First-principles data

* BiSbSTe₂ (R3m), sheet, 1-layer: LDA cleaving energy 0.39 J/m2
* Sc₂Ta₂AlGa₃Si₄ (C2): GGA-PBE mass per unit volume 6.660 g/cc, avg. NN distance r_NN 2.687 angstrom, lattice constant a 9.105 angstrom, b 8.635 angstrom, c-axis length 5.077 angstrom, cell angle beta (conventional cell) 91.32 degrees
* ZrTiSe₂Te₂, Se-site I (next to 2 Ti and 1 Zr) in a sheet, x_I = 8.33%: GGA-PBE geometric thickness (center to center of the outermost atoms) 3.611 angstrom, average bond length at the dopant site (3 nearest neighbors) 2.980 angstrom, ΔA_atom/A_atom 0.926 %
* WTiO₄(1 0 0) slab (Imm2), d_slab = 6.0 Å: GGA-PBE specific surface energy 0.37 J/m2
* HfZrSi2O8 (I-4m2): GGA-PBE calculated band gap 4.54 eV
* ZrGeTe₄ (Cmc2₁), Te-site Sb (site 1 of 4), 1 out of 24: r2SCAN+D3(BJ) substitutional energy 0.95 eV
* TaAl(112̄0) slab (R3̄m), d_slab = 5.8 Å: GGA-PBE avg. NN distance r_NN 2.747 angstrom, film thickness t from the outermost nuclear positions 4.160 angstrom, minimum nearest-neighbour distance 2.711 angstrom
* Cd₆MgHg₅S₆Te₆ (P31m): GGA-PBEsol mean atomic volume 29.4 Å3/atom
* marcasite RuP₂, Ru-site Co, x_Co = 25%: GGA-PBE lattice constant a 5.094 angstrom, b 5.854 angstrom, c-axis length 2.884 angstrom, average bond length at the dopant site (6 nearest neighbors) 2.312 angstrom, volumetric strain based on volume per atom -2.417 %
* SnHf₃O₈ (P2): SevenNet-l3i5 (machine-learned potential) mean atomic volume 12.4 Å3/atom
* La₂AuAgAl₆ (Cmm2), Al-site In (next to 1 Ag and 4 Al), 1 out of 18: RPBE (remark: doubtful: it includes the strain energy of another functional's geometry) substitutional energy 0.43 eV
* Zr₃VN₄ (Cmmm): HSE calculated band gap 0.00 eV
* TiMo₂ (P2₁/m): GGA-PBEsol lattice constant a 2.748 angstrom, b 4.413 angstrom, c-axis length 7.614 angstrom, mass per unit volume 8.624 g/cc, avg. NN distance r_NN 2.667 angstrom, cell angle beta (conventional cell) 90.48 degrees
* ordered Ta₀.₇₅Nb₀.₂₅P (C2): WC (remark: doubtful: it includes the strain energy of another functional's geometry) mixing energy relative to NbP and TaP in the I41md structure -1.198 meV atom⁻¹
* ScAlO₃ (R3c): MACE-MPA-0+D3(BJ) (machine-learned potential) elastic stiffness constant C44 105.7 GPa, Poisson's ratio (Voigt–Reuss–Hill average) 0.259, longitudinal wave speed c_L in a polycrystal 8.916 km/s, transverse elastic wave velocity in the polycrystal 5.086 km/s, Debye characteristic temperature from elastic data 786.6 K; vs measured: ScAlO3 (perovskite, Pnma): longitudinal speed of sound = 10.08 km/s (isotropic aggregate value), transverse speed of sound = 5.72 km/s (isotropic aggregate value)
* LiBiTi₂O₆ (Pm), neutral vacant O site (next to 2 Li and 2 Ti), 30-atom supercell, referenced to the pure elements: GGA-PBE formation energy E_f 6.01 eV